compound & symmetry & system & theory & remark & result & experiment \\
\hline
In2Ga2N3As & Pmm2 & +2.4% biaxial strain in the (010) plane & MS2 & - & DOS within ~0.2 eV of EF 0.106 states/eV per atom & - \\
ZrTa2NbSi2 & Cm & - & r²SCAN & - & mean Nb-site bond distance (CN = 15) 3.064 Å & - \\
cubic perovskite CsYbCl3 & Pm-3m & +2.4% uniaxial strain along [110] & BLYP+D3(BJ) & doubtful & average ε∞ 3.207; direction-averaged n(0) 1.791 & - \\
Li2 S2 Si1 Te2 Zn1 & C2 & - & PBEsol & doubtful & conduction-band effective mass 0.31 m_0 & - \\
zinc(II) selenide & P3m1 & in the ZnS lattice & r²SCAN+D3(BJ) & - & calculated minimum direct band gap 2.593 eV & unstrained ZnSe (F-43m): band gap 2.67 eV (300 K, direct) \\
As1 Ba1 Ga1 Rh2 & I4mm & (100)-plane biaxial strain: -1% & PBEsol & - & lowest q = 0 optical phonon frequency ν_opt (minus sign if imaginary) 98.02 cm^-1 & - \\
Pd1 Pt1 Ti2 & Cmmm & - & optB88-vdW & - & calculated VBM–CBM gap 0.00 eV & - \\
As1 Ga6 N5 & P31m & - & PBEsol & without LO-TO splitting & top zone-centre optical mode 641 cm^-1 & - \\
Ge3 Hf1 O8 & Cmmm & - & PET-OMAD-S (machine-learned potential) & - & K0 220 GPa & - \\
Ag1 Au1 Zn2 & Fm-3m & - & r²SCAN-L & - & DOS within ~0.2 eV of EF 0.237 states/eV per atom; average band velocity magnitude at EF 14.30 10⁵ m/s & - \\
Cu2 In2 Mg1 S5 & Cm & (010)-plane biaxial strain: +4.5% & PBEsol & - & lowest q = 0 optical phonon frequency ν_opt (minus sign if imaginary) 49.99 cm^-1 & - \\
Ni8 Sn1 & I4/mmm & - & r²SCAN & - & lattice constant a 7.572 Å; c-axis length 3.592 Å; mass per unit volume 9.487 g cm⁻³; average distance from each atom to its closest neighbor 2.437 Å; minimum first-shell distance around Ni 2.407 Å; distance from nickel to the furthest atom in its first coordination sphere 2.628 Å & - \\
cobalt carbodiimide & P6_3/mmc & (0001)-plane biaxial strain: -2% & r²SCAN & - & DOS within ~0.2 eV of EF 0.325 states/eV per atom; strain-induced change in total energy 5.880 meV per atom; direction-averaged in-plane stress σip (positive for tension) -5.472 GPa & - \\
potassium metaborate & I-42d & - & DSH & - & calculated VBM–CBM gap 10.41 eV & - \\
magnesium selenide & R3m & [1-100] axis strained uniaxially by +0.8% & HSE12 & - & calculated VBM–CBM gap 3.93 eV & unstrained MgSe (zinc blende, F-43m): band gap 4.05 eV (300 K) \\
lutetium monosilicide & Cmcm & - & PBEsol & - & calculated VBM–CBM gap 0.00 eV & band gap 0 eV (metallic, no gap) \\